formula, symmetry, system, method, remark, defect formation enthalpy ΔHf [eV]
CuPt-ordered Ga2AsSb, R3m, "neutral Sb vacancy, 28-atom cell, from the pure elements", revPBE+D3(BJ), doubtful: it includes the strain energy of another functional's geometry, 2.68
trigonal VTiI6, #162, "neutral carbon in an interstitial position (C_i), 24-atom cell, from the pure elements", PBE, doubtful: it includes the strain energy of another functional's geometry, 3.28
monoclinic Mo2S3Se, #6, "neutral sulfur-site vacancy (V_S) (site 1 of 3), 36-atom cell, from the pure elements", PET-OMAD-S+D3(BJ) (machine-learned potential), -, 3.46
trigonal HgCd2S3, #156, "neutral sulfur-site vacancy (V_S) (site 1 of 6), 36-atom cell, from the pure elements", PET-OMat-S (machine-learned potential), -, 1.11
wurtzite AlP, P63mc, "neutral P vacancy, 36-atom cell, P-rich", LDA, doubtful: it includes the strain energy of another functional's geometry, 4.15
cubic Ti4CN3, #221, "neutral titanium-site vacancy (V_Ti) (next to 2 C and 4 N), 32-atom cell, from the pure elements", MACE-MPA-0 (machine-learned potential), -, 4.99
Y2HfTiO7, Cm, "neutral O vacancy (site 2 of 5), 33-atom cell, from the pure elements", PBEsol, -, 6.43
orthorhombic Sn3TiO8, #65, "neutral tin-site vacancy (V_Sn) (site 2 of 2), 24-atom cell, from the pure elements", PBE, -, 9.67
hexagonal Ru3Mo, #194, "neutral molybdenum-site vacancy (V_Mo), 24-atom cell, Mo-rich", r2SCAN, -, 3.33
orthorhombic Ti2PbCaO6, #25, "neutral oxygen-site vacancy (V_O) (site 4 of 4), 30-atom cell, from the pure elements", MACE-MPA-0 (machine-learned potential), doubtful: it relaxed to a cell whose proportions differ from the given one's by over 8%, 4.96
cubic Si4Ge3C, #215, "neutral germanium-site vacancy (V_Ge), 32-atom cell, from the pure elements", AM05, doubtful: it includes the strain energy of another functional's geometry, 2.31
monoclinic AlSc6YN8, #12, "neutral nitrogen-site vacancy (V_N) (next to 5 Sc and 1 Y), 32-atom cell, from the pure elements", SevenNet-l3i5 (machine-learned potential), -, 3.38
monoclinic AlSc2YN4, #3, "neutral yttrium-site vacancy (V_Y) (site 1 of 2), 32-atom cell, from the pure elements", PBEsol, doubtful: it includes the strain energy of another functional's geometry, 8.70
SrSnP, P4/nmm, "neutral P vacancy, 24-atom cell, from the pure elements", PET-OMat-S (machine-learned potential), -, 1.02
triclinic Al3Ga3P5As, #1, "neutral phosphorus self-interstitial (P_i), 24-atom cell, from the pure elements", revPBE, doubtful: it includes the strain energy of another functional's geometry, 3.52
trigonal copper aluminium ditelluride, #164, "neutral copper-on-tellurium antisite (Cu_Te), 36-atom cell, from the pure elements", PET-OMat-S (machine-learned potential), -, 0.49
HfSnSiGeO8, I-4m2, "neutral H interstitial, 24-atom cell, from the pure elements", PBE, doubtful: it includes the strain energy of another functional's geometry, 1.27
trigonal Al3Ga2InN6, #156, "neutral hydrogen in an interstitial position (H_i), 36-atom cell, from the pure elements", PBEsol, -, 1.66
cuprostibite (dicopper antimonide), -, "neutral copper-on-antimony antisite (Cu_Sb), 24-atom cell, Sb-rich", PBE, -, 0.89
TaC, P63mc, "neutral Ta vacancy (site 2 of 3), 36-atom cell, Ta-rich", PBEsol, -, 4.68
trigonal Mo2Se3Te, #156, "neutral selenium-on-tellurium antisite (Se_Te), 24-atom cell, from the pure elements", LDA, doubtful: it includes the strain energy of another functional's geometry, -0.66
orthorhombic ZnCdO2, #25, "neutral cadmium-site vacancy (V_Cd), under +1% of biaxial strain in the (100) plane (on the ordered crystal's own axes), 32-atom cell, from the pure elements", PBEsol, doubtful: it includes the strain energy of another functional's geometry, 4.67
cubic CdFeCs2C6N6, #225, "neutral carbon-on-nitrogen antisite (C_N), 32-atom cell, from the pure elements", RPBE, doubtful: it includes the strain energy of another functional's geometry, 3.98
trigonal plumbous bromide, #156, "neutral bromine-on-lead antisite (Br_Pb) (site 2 of 3), 36-atom cell, Br-rich", optB88-vdW, doubtful: it includes the strain energy of another functional's geometry, -0.24
trigonal InScN2, #156, "neutral scandium-on-indium antisite (Sc_In) (site 1 of 3), 36-atom cell, from the pure elements", MACE-MPA-0 (machine-learned potential), -, -4.44
tetragonal Al2Ga2PAs3, #115, "neutral gallium-site vacancy (V_Ga), under +0.5% of biaxial strain in the (001) plane (on the ordered crystal's own axes), 32-atom cell, from the pure elements", PBEsol, -, 3.47
VF2, P42/mnm, "neutral H interstitial, 24-atom cell, F-rich", PBE, -, 1.11
trigonal Zn3CdMg2Te6, #156, "neutral zinc-site vacancy (V_Zn) (site 1 of 3), 36-atom cell, from the pure elements", PBEsol, doubtful, 2.58
monoclinic Si7C, #12, "neutral silicon-site vacancy (V_Si) (site 1 of 7), 32-atom cell, Si-rich", PBEsol, -, 1.92
orthorhombic Mg3CaH8, #71, "neutral hydrogen-site vacancy (V_H) (next to 1 Ca, 1 H and 2 Mg), 24-atom cell, from the pure elements", PET-OMat-S (machine-learned potential), -, 1.37
trigonal Ti2HfN3, #164, "neutral titanium-site vacancy (V_Ti) (site 3 of 3), 48-atom cell, from the pure elements", PBEsol, -, 4.03
monoclinic SnGe3Si2N8, #6, "neutral tin-on-germanium antisite (Sn_Ge) (site 3 of 3), 28-atom cell, from the pure elements", PBEsol, -, 1.44